DFT results

SF6 adsorption on fluorinated rutile-phase TiO2(110) (5.2 F_t and 5.2 F_br per nm²), 0.87 intact molecules per nm² | r2SCAN+rVV10 (remark: the surface is metastable, as it has a lower form) | shortest nonbonded F···Ti distance between adsorbate F and surface Ti 3.61 Å | largest S-F bond length change, adsorbed minus free molecule 0.004 Å